Compound & Symmetry & System & Method & Ionization energy [eV] \\
\hline
monoclinic BiCaClS$_2$ & C2/m & (100)-oriented surface, 19.7 Å film & WC & 5.3 \\